Simulation summary

Q: What does PBEsol on HSE06 geometries give for the (Se_Si + V_Si) complex in silicon-I (charge 0, spin 1, about C3v symmetry, nucleus: Si with 3 Si at 2.35 to 2.37 Å, with the most spin, mean of 3 alike) (remark: the ground state is unsure; the isotropic part lacks core polarization)?
A: The A_iso(²⁹Si) is -198 MHz and the silicon-29 dipolar hyperfine coupling constant (A∥ − A_iso)/2 is -14.1 MHz.

Task: estimate the r2SCAN+rVV10 result for B1-phase GaN with Mg occupying 4.17% and Zr occupying 4.17% of cation sites (no applied stress, one SQS realization with cell contents Ga44Mg2Zr2N48) (remark: this method missed its lab check).
Answer: relative energy with respect to the wurtzite phase 758.1 meV per formula unit

Q: What does ωB97M-V//ωB97X-D3(BJ) give for anion dissociation (ZnCl2(C2H4)⁻ → ZnCl(C2H4) + Cl⁻, gas phase) (remark: not checked against measurements)?
A: The dissociation energy at 0 K is 1.95 eV.

Q: What does r2SCAN+rVV10 give for a gain peak (mostly the O-H stretch of OH bonded to Hf and Si) in the infrared difference spectrum (after less before, reacting groups only, field normal to the surface, 20 cm-1 line width) of the step O-H* + Hf(OMe)4 → O-Hf(OMe)3* + MeOH on α-cristobalite SiO2(101) slab bearing 4.9 single silanols (≡Si-OH) per square nanometer of surface (1.6 nm² surface cell) (remark: such values missed their lab check in r2SCAN+rVV10; the product may have lower forms)?
A: The harmonic vibrational frequency is 3676 cm^-1.

Q: What does HSE06 give for a Sb_N center in β-silicon nitride (P6_3/m, No. 176) (charge -1, spin 1/2, on the N site with 3 Si at a mean 1.74 Å, about Cs symmetry, nucleus: N with 3 Si at 1.76 to 1.77 Å, 2.36 Å from the atom with the most spin) (remark: this charge is never the stable one)?
A: The ¹⁴N principal hyperfine coupling constant (smallest in magnitude) is 4.22 MHz, the intermediate-magnitude principal value of the ¹⁴N hyperfine tensor is 4.22 MHz, the A(¹⁴N) principal value (largest in magnitude) is 8.84 MHz and the core contribution to A_iso(¹⁴N) is -1.23 MHz.

Task: estimate the r2SCAN ΔSCF on r2SCAN+rVV10 geometries result for an N atom (bonded to 3 C, and to Mo of the surface) of intact adsorbed NMe3 on pristine molybdenum (110) substrate (coverage = 0.89/nm2) (remark: its lab check passed, but had no case like this).
Answer: N 1s core-level binding energy relative to EF (calibrated against one experimental peak) 400.38 eV

Task: estimate the DD-r2SCAN result for the (N_O + Si_Ga) complex in IGZO (P2/m, No. 10) (ordered cation sublattice, most stable configuration taken separately for each charge state) (remark: the supercell may bias an open shell's anisotropy; not checked against measurements).
Answer: minimum principal component of the elastic dipole tensor, charge state +1, Fermi level at the valence band maximum (positive for expansion) -6.1 eV, intermediate principal value of the force dipole tensor (elastic dipole, positive for dilation of the crystal) in the +1 charge state, EF at the valence band top -3.3 eV and maximum principal elastic dipole, charge +1, EF − E_VBM = 0 (positive for expansion) 5.0 eV

Task: estimate the RPBE ΔSCF on r2SCAN+rVV10 geometries result for a C atom (in C4H11OSi; bonded to 3 H and Si) of reacted SiMe3(OEt) (split into C4H11OSi (on Ru) and CH3 (on Ru)) on pristine ruthenium (0001) substrate (coverage = 0.99/nm2) (remark: its lab check passed, but had no case like this; other products may be lower).
Answer: C 1s core-level binding energy relative to EF (calibrated against one experimental peak) 283.44 eV

Q: What does r2SCAN ΔSCF on HSE06 geometries give for an O atom (bonded to 1 Si at 1.61 Å and 1 Hf at 2.10 Å with an angle of 128°; 4.9 Å from the defect's centre; 0.7 Å into the amorphous SiO2 from the interface) at an O vacancy (charge 0; 0.4 Å into the orthorhombic Hf0.5Zr0.5O2 from the interface) in a stack of o-Hf0.5Zr0.5O2(100) on a-SiO2 (remark: atoms' shifts narrowly missed their lab check; one small model of the interface; the alloy is an ordered stand-in; includes this model's interface dipole)?
A: The core-level O 1s binding-energy shift (relative to the mean line inside the orthorhombic Hf0.5Zr0.5O2 without the defect) is -0.20 eV.

Task: estimate the r2SCAN-D4//ωB97X-D3(BJ) result for the gas-phase dissociation CF3COOH → CF3CO + OH (parent molecule: trifluoroacetic acid) (remark: not checked against measurements).
Answer: bond dissociation energy (BDE) at 0 K 4.56 eV

Q: What does HSE06 give for interstitial Cu in α-Al2O3 (R-3c) (charge 0, spin 1/2, about C1 symmetry, nucleus: O with 4 Al at 1.85 to 2.02 Å, 1.85 Å from the atom with the most spin) (remark: this charge is never the stable one)?
A: The p-orbital spin population in the atom's PAW sphere is 0.008 electrons.

Task: estimate the r2SCAN ΔSCF on r2SCAN+rVV10 geometries result for a Ga atom (bonded to 3 C, and to O of the surface) of intact adsorbed GaMe3 on bare (-111) surface of monoclinic HfO2 (coverage = 0.76/nm2) (remark: its lab check passed, but had no case like this; its calibration, in a metal, may not carry over).
Answer: BE(Ga 2p3/2) relative to E_vac of the surface prior to adsorption (single-line experimental calibration) 1121.35 eV

Task: estimate the HSE06 on r2SCAN geometries result for an O atom (bonded to 3 Ga; 2.81 Å from the defect) at interstitial H (charge -1; as H on metal; nearest metals Ga at 1.6 Å, Ga at 2.9 Å, Ga at 3.1 Å, In at 3.2 Å and In at 3.2 Å) in amorphous indium gallium zinc oxide with an atomic ratio of In:Ga:Zn = 1:4:1 (remark: such values missed their lab check; a learned potential made the glass; usually not the lowest form at this charge; includes a lasting rearrangement of the glass; the sign means little, as η is near 1).
Answer: C_Q(¹⁷O) 5.21 MHz

Task: estimate the harmonic transition-state theory on rev-vdW-DF2 result for the reaction CH2OH* → HCHO* + H* on Si/Ti-terminated C54-TiSi2(131) (axes a < b < c) (remark: this method missed its lab check on barriers).
Answer: log₁₀ of the forward rate constant kf (s⁻¹) at 200 °C 8.7, log₁₀ of the forward rate constant kf (s⁻¹) at 300 °C 9.3, log₁₀ of the forward rate constant kf (s⁻¹) at 400 °C 9.8 and log10 of the reverse rate coefficient in s⁻¹ per surface site at 300 °C, for unit coverages of the reacting species 2.9

Task: estimate the LAK on r2SCAN geometries result for an In atom (bonded to 5 O and 1 H; to 6 O without the defect; 2.17 Å from the defect) at interstitial H (charge -1; as H on metal; nearest metals Zn at 1.6 Å, In at 2.2 Å, Ga at 2.2 Å, Ga at 3.3 Å and Zn at 3.6 Å) in amorphous indium gallium zinc oxide with an atomic ratio of In:Ga:Zn = 1:2:1 (remark: such values missed their lab check, which had only other elements; a learned potential made the glass; usually not the lowest form at this charge; includes a lasting rearrangement of the glass).
Answer: ¹¹⁵In quadrupolar coupling constant C_Q 287 MHz

Task: estimate the rev-vdW-DF2 result for CH2CHCHC on N/Ti-terminated TiN(100).
Answer: minimum adsorbate–surface C–N distance 1.40 Å, minimum adsorbate–surface C–Ti distance 2.06 Å, max. C-C bond length (adsorbate) 1.43 Å and maximum C–H bond distance in the adsorbate 1.10 Å